gaseous Ir(NMe2)3 (name: tris(dimethylamido)iridium) was studied in ωB97X-D3(BJ), where its Hirshfeld charge on the Ir atom equals 0.19 e and its Hirshfeld charge on each dimethylamido ligand equals -0.06 e. gaseous IrMe(CO)2⁻ (doublet, anion of: dicarbonyl(methyl)iridium) was studied in ωB97X-D3(BJ), where its Hirshfeld charge on the Ir atom equals -0.15 e, its Hirshfeld charge on the methyl ligand equals -0.35 e, its least positive Hirshfeld charge on one carbonyl ligand equals -0.28 e, its most positive Hirshfeld charge on one carbonyl ligand equals -0.22 e, its Hirshfeld spin population on the Ir atom equals 0.61 and its Hirshfeld spin population on the methyl ligand equals 0.07. Within ωB97X-D3(BJ), gaseous IrH2F⁺ (doublet, cation of: fluorodihydridoiridium) is found to have a Hirshfeld charge on the Ir atom of 0.84 e, a Hirshfeld charge on each H atom of 0.10 e, a Hirshfeld charge on the F atom of -0.05 e, a Hirshfeld spin population on the Ir atom of 0.85, a Hirshfeld spin population on each H atom of 0.00 and a Hirshfeld spin population on the F atom of 0.16. gaseous IrMeCl2⁻ (doublet, anion of: dichloro(methyl)iridium) was studied in ωB97X-D3(BJ), where its Hirshfeld charge on the Ir atom equals -0.05 e, its Hirshfeld charge on the methyl ligand equals -0.21 e, its Hirshfeld charge on each Cl atom equals -0.37 e, its Hirshfeld spin population on the Ir atom equals 0.86, its Hirshfeld spin population on the methyl ligand equals -0.01 and its Hirshfeld spin population on each Cl atom equals 0.08. Within ωB97X-D3(BJ), gaseous Ir(MeCp)(chd) (name: (1,3-cyclohexadiene)(methylcyclopentadienyl)iridium) is found to have a Hirshfeld charge on the Ir atom of 0.15 e, a Hirshfeld charge on the methylcyclopentadienyl ligand of -0.01 e and a Hirshfeld charge on the 1,3-cyclohexadiene ligand of -0.14 e. Within ωB97X-D3(BJ), gaseous IrCp(NCMe) (name: (acetonitrile)(cyclopentadienyl)iridium) is found to have a Hirshfeld charge on the Ir atom of -0.05 e, a Hirshfeld charge on the cyclopentadienyl ligand of -0.10 e, a Hirshfeld charge on the acetonitrile ligand of 0.15 e, a Hirshfeld spin population on the Ir atom of 1.46, a Hirshfeld spin population on the cyclopentadienyl ligand of 0.36 and a Hirshfeld spin population on the acetonitrile ligand of 0.18. Within ωB97X-D3(BJ), gaseous Ir(acac)(CO)2 (name: (acetylacetonato)dicarbonyliridium) is found to have a Hirshfeld charge on the Ir atom of 0.09 e, a Hirshfeld charge on the acetylacetonato ligand of -0.10 e and a Hirshfeld charge on each carbonyl ligand of 0.01 e. Within ωB97X-D3(BJ), gaseous IrMe⁺ (quartet, cation of: methyliridium) is found to have a Hirshfeld charge on the Ir atom of 0.82 e, a Hirshfeld charge on the methyl ligand of 0.18 e, a Hirshfeld spin population on the Ir atom of 2.84 and a Hirshfeld spin population on the methyl ligand of 0.16. gaseous Ir(EtCp)(cod)⁺ (doublet, cation of: (1,5-cyclooctadiene)(ethylcyclopentadienyl)iridium) was studied in ωB97X-D3(BJ), where its Hirshfeld charge on the Ir atom equals 0.28 e, its Hirshfeld charge on the ethylcyclopentadienyl ligand equals 0.38 e, its Hirshfeld charge on the 1,5-cyclooctadiene ligand equals 0.34 e, its Hirshfeld spin population on the Ir atom equals 0.48, its Hirshfeld spin population on the ethylcyclopentadienyl ligand equals 0.28 and its Hirshfeld spin population on the 1,5-cyclooctadiene ligand equals 0.24. gaseous IrF(NH2) (name: amidofluoroiridium) was studied in ωB97X-D3(BJ) (remark: a ground state's spin is unsure), where its Hirshfeld charge on the Ir atom equals 0.16 e, its Hirshfeld charge on the F atom equals -0.22 e, its Hirshfeld charge on the amido ligand equals 0.07 e, its Hirshfeld spin population on the Ir atom equals 0.93, its Hirshfeld spin population on the F atom equals 0.09 and its Hirshfeld spin population on the amido ligand equals -0.02. Within ωB97X-D3(BJ), gaseous IrOBr⁺ (doublet, cation of: bromooxoiridium) is found to have a Hirshfeld charge on the Ir atom of 0.73 e, a Hirshfeld charge on the O atom of 0.01 e, a Hirshfeld charge on the Br atom of 0.26 e, a Hirshfeld spin population on the Ir atom of 0.78, a Hirshfeld spin population on the O atom of 0.34 and a Hirshfeld spin population on the Br atom of -0.12. gaseous Ir(SiH3)(CO)3⁻ (doublet, anion of: tricarbonyl(silyl)iridium) was studied in ωB97X-D3(BJ), where its Hirshfeld charge on the Ir atom equals -0.16 e, its Hirshfeld charge on the silyl ligand equals -0.23 e, its Hirshfeld charge on each carbonyl ligand equals -0.20 e, its Hirshfeld spin population on the Ir atom equals 0.40, its Hirshfeld spin population on the silyl ligand equals 0.14 and its Hirshfeld spin population on each carbonyl ligand equals 0.15. gaseous Ir(PF3)3⁻ (singlet, anion of: tris(trifluorophosphine)iridium) was studied in ωB97X-D3(BJ), where its Hirshfeld charge on the Ir atom equals -0.34 e and its Hirshfeld charge on each trifluorophosphine ligand equals -0.22 e. gaseous Ir(O)H (name: hydridooxoiridium) was studied in ωB97X-D3(BJ), where its Hirshfeld charge on the Ir atom equals 0.23 e, its Hirshfeld charge on the O atom equals -0.21 e, its Hirshfeld charge on the H atom equals -0.02 e, its Hirshfeld spin population on the Ir atom equals 1.35, its Hirshfeld spin population on the O atom equals 0.65 and its Hirshfeld spin population on the H atom equals 0.00. gaseous Ir(MeCp)(chd)⁺ (doublet, cation of: (1,3-cyclohexadiene)(methylcyclopentadienyl)iridium) was studied in ωB97X-D3(BJ), where its Hirshfeld charge on the Ir atom equals 0.28 e, its Hirshfeld charge on the methylcyclopentadienyl ligand equals 0.38 e, its Hirshfeld charge on the 1,3-cyclohexadiene ligand equals 0.35 e, its Hirshfeld spin population on the Ir atom equals 0.46, its Hirshfeld spin population on the methylcyclopentadienyl ligand equals 0.23 and its Hirshfeld spin population on the 1,3-cyclohexadiene ligand equals 0.31. Within ωB97X-D3(BJ), gaseous Ir(iPr-amd)⁺ (doublet, cation of: (N,N'-diisopropylacetamidinato)iridium) is found to have a Hirshfeld charge on the Ir atom of 0.40 e, a Hirshfeld charge on the N,N'-diisopropylacetamidinato ligand of 0.60 e, a Hirshfeld spin population on the Ir atom of 0.73 and a Hirshfeld spin population on the N,N'-diisopropylacetamidinato ligand of 0.27.